r²SCAN+rVV10 predicts that layered hexagonal (held flat) GaN with In on 8.33% of the cation sites (clamped to the wurtzite phase's (0001) plane at -2% biaxial strain, one quasi-random Ga44In4N48 cell) (remark: not checked against measurements) has an a lattice parameter of 3.143 Å and a lattice constant c of 5.585 Å.

HSE06 on r²SCAN geometries predicts that a Zn atom (bonded to 4 O; 2.95 Å from the defect) at an O vacancy (charge +2; the missing O was bonded to 1 Ga and 3 Zn; nearest metals Zn at 2.1 Å, Zn at 2.3 Å, Ga at 2.9 Å, Zn at 2.9 Å and Zn at 3.4 Å) in amorphous In-Ga-Zn-O (In:Ga:Zn = 1:1:2) (remark: such values missed their lab check; a learned potential made the glass; the sign means little, as η is near 1) has a ⁶⁷Zn C_Q of -28.4 MHz.

r²SCAN+rVV10 gives one triplet O2 molecule in amorphous phase of Al2O3 (static, min.-energy site, 1 cell, d(center–nearest atom) = 2.23 Å in pristine glass, min. contact d(O···O) = 2.41 Å) (remark: a learned potential made the glass; the search can miss sites where the gas takes an electron or reacts) a total Bader charge of the molecule of -0.11 e, a ratio of the molecule's spin magnetic moment to its gas-phase value of 0.96, a bond distance within the molecule of 1.226 Å, a maximum displacement d_max of any glass atom of 0.20 Å and a glass strain energy of 0.20 eV.

DFT-r2SCAN predicts that a Ga atom (bonded to 5 O; to 4 O without the defect; 2.74 Å from the defect) at interstitial H (charge -1; as a hydroxyl; nearest metals Ga at 2.5 Å, In at 2.7 Å, Ga at 2.7 Å, In at 2.9 Å and Ga at 3.1 Å) in amorphous In-Ga-Zn-O (In:Ga:Zn = 3:1:1) (remark: not checked against measurements; a learned potential made the glass; it may ionize in a larger cell; metals trap two of the electrons, and in HSE06 such forms are almost never as stable as charge +1; includes a lasting rearrangement of the glass; without the cell's charged background, about 0.2 eV higher per unit of positive charge; with the core hole its sign may differ) has a ΔEB(Ga 1s, initial state) with respect to the pristine-film Ga average of 0.15 eV and an initial-state Ga 1s core-level shift (CLS) from the same atom's binding energy in the pristine structure of -0.42 eV.

DFT-PBEsol predicts that F on O's site next to a vacancy of O in monoclinic ZrO2 (space group P21/c) (in the lowest form on its migration path) (remark: a rival form or path lies close; not checked against measurements) has a minimum principal component of the elastic dipole tensor, charge state +1, Fermi level at the valence band maximum (positive for expansion) of -4.8 eV, an intermediate principal component of the defect elastic dipole in charge state +1, Fermi energy at the valence-band maximum, positive for a defect that expands the host of -1.7 eV and a largest elastic dipole eigenvalue at charge +1, Fermi energy at the valence-band maximum (positive if the lattice expands) of 1.8 eV.

DFT-r2SCAN gives the recoil ejection of F from the surface of rearranged form of fluorinated wurtzite ZnO(10-10), with F (θ = 25° from the outward normal, φ random over open azimuths, highest atom F with 2 F-Zn surface bonds, 1.34 nm² cell, T = 0 K) (remark: not checked against measurements) a vertical dissociation energy for removing a neutral fluorine atom at fixed geometry of 5.56 eV.

DFT-r2SCAN gives a Zn atom (bonded to 4 O; 3.84 Å from the defect) at an O vacancy holding one H (charge -1; as H on metal; the missing O was bonded to 4 In; nearest metals In at 1.9 Å, In at 2.0 Å, In at 2.3 Å, In at 2.9 Å and Zn at 3.7 Å) in amorphous In-Zn mixed oxide with a molar In-to-Zn ratio of 5:1 (remark: such values missed their lab check; a learned potential made the glass; it may ionize in a larger cell; metals trap two of the electrons, and in HSE06 such forms are almost never as stable as charge +1) a ⁶⁷Zn C_Q of 23.7 MHz and an EFG tensor asymmetry of 0.61.

DFT-r2SCAN gives vacancy-compensated Li-doped Pca2₁ Hf0.5Zr0.5O2, Li on 6.25% of cation sites and vacancies on 4.69% of O sites (σ = 0, single SQS configuration, Hf15Zr15Li2O61) (remark: the polar phase is strongly distorted; linear only in small fields) a one third of the trace of the static dielectric tensor at fixed strain of 27.8, a static dielectric constant along the long a axis at fixed strain of 20.7, a clamped static relative permittivity along b of 25.9 and a static relative permittivity εr along the polar c-axis at constant strain of 36.9.